DFT results

| Compound | Space group | System | Method | Remark | Result |
|---|---|---|---|---|---|
| lithium orthothiostannate (Li4SnS4) | I-42m, #121 | - | GGA-PBEsol | - | VRH shear modulus G 11.06 GPa; Young's modulus (Voigt–Reuss–Hill average) 28.43 GPa; c11 54.16 GPa; c12 17.42 GPa; c13 17.37 GPa |
| In3GaAl3P7 | R3m | - | PET-OMAD-S+D3(BJ) (machine-learned potential) | - | VRH shear modulus G 35.42 GPa; Young's modulus (Voigt–Reuss–Hill average) 92.32 GPa; c11 132.3 GPa; c12 54.07 GPa; c13 46.05 GPa; c33 147.4 GPa |
| NiSn2P3 | Cm | - | PET-OMat-S (machine-learned potential) | - | VRH shear modulus G 25.25 GPa; Young's modulus (Voigt–Reuss–Hill average) 67.31 GPa; ν (Hill average) 0.333; longitudinal sound velocity vl (polycrystalline) 4.575 km s⁻¹; polycrystalline shear wave velocity 2.290 km s⁻¹; θD^el 271.5 K |
| MnNi6 | C2/m | - | MEAM (force field) | - | VRH shear modulus G 81.11 GPa; Young's modulus (Voigt–Reuss–Hill average) 211.7 GPa; ν (Hill average) 0.305; longitudinal sound velocity vl (polycrystalline) 5.772 km s⁻¹; polycrystalline shear wave velocity 3.058 km s⁻¹; θD^el 455.7 K |
| K2PdH6 | Fm-3m | - | LDA | - | VRH shear modulus G 10.00 GPa; Young's modulus (Voigt–Reuss–Hill average) 25.80 GPa; c11 32.92 GPa; c12 14.36 GPa; c44 10.51 GPa |
| SnSSe | P63mc, #186 | - | LDA | doubtful: it relaxed to a cell whose proportions differ from the given one's by over 8% | VRH shear modulus G 27.39 GPa; Young's modulus (Voigt–Reuss–Hill average) 69.45 GPa; c11 120.5 GPa; c12 39.91 GPa; c13 30.13 GPa; c33 51.39 GPa |
| Al4CoCe | Cmcm, #63 | - | PET-OMat-S (machine-learned potential) | - | VRH shear modulus G 56.83 GPa; Young's modulus (Voigt–Reuss–Hill average) 139.8 GPa; ν (Hill average) 0.230; longitudinal sound velocity vl (polycrystalline) 5.800 km s⁻¹; polycrystalline shear wave velocity 3.436 km s⁻¹; θD^el 435.2 K |
| Pt2WMoNbSi6 | P1, #1 | ordered P1 structure with 100% unlike-atom pairs | PET-MAD-S 1.6 (machine-learned potential) | - | VRH shear modulus G 78.99 GPa; Young's modulus (Voigt–Reuss–Hill average) 206.3 GPa; frequency of the highest optical mode at Γ in the computed cell 425.6 cm^-1; relative energy E_rel (reference: Cm ordering) -7.422 meV atom⁻¹; ν (Hill average) 0.306; longitudinal sound velocity vl (polycrystalline) 5.394 km s⁻¹ |